First-principles data

At the r2SCAN level, Ni8GeSi7 (space group P-1, #2) (at 300 K) (remark: metallic, and in good metals electrons carry most of the heat; the lattice part leaves out scattering by electrons, so may be too high) shows a single-grain lattice thermal conductivity κ_l (a axis, 100 nm grain) of 5.1 W/(m K), a lattice thermal conductivity κ_L of an individual 100 nm crystallite along the b axis of 5.0 W/(m K) and a lattice thermal conductivity along the c axis within a single 100 nm grain of 4.8 W/(m K).

According to r2SCAN, NaAlO2 (space group P41212, #92) (at 600 K) has a single-grain lattice thermal conductivity κ_l (a axis, 100 nm grain) of 2.1 W/(m K), a lattice thermal conductivity κ_L of an individual 100 nm crystallite along the b axis of 2.1 W/(m K) and a lattice thermal conductivity along the c axis within a single 100 nm grain of 3.0 W/(m K).

According to r2SCAN, BiCdS2Cl (space group Pnma, #62) (at 300 K) has a single-grain lattice thermal conductivity κ_l (a axis, 100 nm grain) of 0.74 W/(m K), a lattice thermal conductivity κ_L of an individual 100 nm crystallite along the b axis of 1.4 W/(m K) and a lattice thermal conductivity along the c axis within a single 100 nm grain of 0.65 W/(m K).

According to r2SCAN, Sr3Al2N4 (space group Pnna, #52) (at 600 K) has a single-grain lattice thermal conductivity κ_l (a axis, 100 nm grain) of 1.4 W/(m K), a lattice thermal conductivity κ_L of an individual 100 nm crystallite along the b axis of 3.5 W/(m K) and a lattice thermal conductivity along the c axis within a single 100 nm grain of 1.3 W/(m K).

According to r2SCAN, GdAlO3 (space group R-3c, #167) (at 300 K) has a single-grain lattice thermal conductivity κ_l (a axis, 100 nm grain) of 4.3 W/(m K), a lattice thermal conductivity κ_L of an individual 100 nm crystallite along the b axis of 4.3 W/(m K) and a lattice thermal conductivity along the c axis within a single 100 nm grain of 6.1 W/(m K).

According to r²SCAN+U, Sr2NiMoO6 (space group I4/m, #87) (at 600 K) has a single-grain lattice thermal conductivity κ_l (a axis, 100 nm grain) of 1.4 W/(m K), a lattice thermal conductivity κ_L of an individual 100 nm crystallite along the b axis of 1.4 W/(m K) and a lattice thermal conductivity along the c axis within a single 100 nm grain of 1.7 W/(m K).

At the r²SCAN+rVV10 level, AuAsS (space group Pca21, #29) (at 300 K) shows a single-grain lattice thermal conductivity κ_l (a axis, 100 nm grain) of 0.90 W/(m K), a lattice thermal conductivity κ_L of an individual 100 nm crystallite along the b axis of 9.7 W/(m K) and a lattice thermal conductivity along the c axis within a single 100 nm grain of 8.1 W/(m K).

According to r²SCAN+rVV10, ScSbS3 (space group P21/m, #11) (at 300 K) has a single-grain lattice thermal conductivity κ_l (a axis, 100 nm grain) of 3.0 W/(m K), a lattice thermal conductivity κ_L of an individual 100 nm crystallite along the b axis of 5.7 W/(m K) and a lattice thermal conductivity along the c axis within a single 100 nm grain of 0.58 W/(m K).

At the r2SCAN level, Ba3Y2Cu2PtO10 (space group C2/m, #12) (at 600 K) shows a single-grain lattice thermal conductivity κ_l (a axis, 100 nm grain) of 1.7 W/(m K), a lattice thermal conductivity κ_L of an individual 100 nm crystallite along the b axis of 1.9 W/(m K) and a lattice thermal conductivity along the c axis within a single 100 nm grain of 1.8 W/(m K).

At the r2SCAN level, Sr3P6O6N8 (space group P-3, #147) (at 600 K) shows a single-grain lattice thermal conductivity κ_l (a axis, 100 nm grain) of 2.2 W/(m K), a lattice thermal conductivity κ_L of an individual 100 nm crystallite along the b axis of 2.2 W/(m K) and a lattice thermal conductivity along the c axis within a single 100 nm grain of 1.1 W/(m K).

According to r²SCAN+rVV10, Sr3BiP (space group Pnma, #62) (at 600 K) has a single-grain lattice thermal conductivity κ_l (a axis, 100 nm grain) of 0.42 W/(m K), a lattice thermal conductivity κ_L of an individual 100 nm crystallite along the b axis of 0.48 W/(m K) and a lattice thermal conductivity along the c axis within a single 100 nm grain of 0.39 W/(m K).

At the r²SCAN+rVV10 level, Ba6Te5Se (space group C2/m, #12) (at 600 K) shows a single-grain lattice thermal conductivity κ_l (a axis, 100 nm grain) of 1.9 W/(m K), a lattice thermal conductivity κ_L of an individual 100 nm crystallite along the b axis of 1.7 W/(m K) and a lattice thermal conductivity along the c axis within a single 100 nm grain of 1.9 W/(m K).